Computed values

Formula & System & Functional & Remark & Result \\
\hline
SiO2-covered Si(001) (model #3) & Si atom (bonded to 4 Si at 2.43 to 2.51 Å; 1.8 Å from the defect's centre; 3.4 Å into the Si from the interface) at a Si vacancy with added H (charge 0; spin moment 1 μB; 3.0 Å into the Si from the interface) in a stack & PBEsol ΔSCF on HSE06 geometries & atoms' shifts narrowly missed their lab check; one small model of the interface; atoms move off their sites; the frozen core made Si's shifts 12% too large in test molecules & initial-state part of the Si 2p shift (relative to the mean line inside the Si without the defect) 0.38 eV; final-state (screening) part of the Si 2p shift (relative to the mean line inside the Si without the defect) -0.21 eV \\
Si0.75Ge0.25(001)/SiO2 heterostructure with the Si0.75Ge0.25 epitaxially strained to Si & Si atom (bonded to 3 Si at 2.35 to 2.43 Å; 2.0 Å from the defect's centre; 6.6 Å into the Si0.75Ge0.25 from the interface) at a Ge vacancy (charge -1; spin moment 1 μB; 7.7 Å into the Si0.75Ge0.25 from the interface) in a stack & PBEsol ΔSCF on HSE06 geometries & atoms' shifts narrowly missed their lab check; one small model of the interface; the alloy is an ordered stand-in; the frozen core made Si's shifts 12% too large in test molecules & initial-state part of the Si 2p shift (relative to the same atom without the defect) -0.27 eV; final-state (screening) part of the Si 2p shift (relative to the same atom without the defect) -0.27 eV \\